β-AlCo was studied in optB88-vdW, where its elastic constant C<sub>33</sub> equals 303 GPa, its elastic constant C<sub>44</sub> equals 136 GPa and its elastic constant C<sub>66</sub> equals 136 GPa. Within r2SCAN+D4, cubic Eu (space group Im-3m) is found to have a longitudinal sound velocity of 2.21 km s⁻¹, a transverse sound speed c<sub>T</sub> of 1.29 km s⁻¹ and a θ<sub>Debye</sub> of 118 K. Experiment gives Eu (phase not stated) a Debye temperature of 118 K (low-temperature limit (0 K)). monoclinic Sn<sub>4</sub>Ni<sub>3</sub> (space group C2/m) was studied in AM05, where its B<sub>0</sub> equals 115 GPa. Within HSE06+D3, trigonal ZrRb<sub>2</sub>F<sub>6</sub> (space group P-3m1) is found to have a NAC-corrected ω<sub>max</sub> at Γ of 590 cm^-1.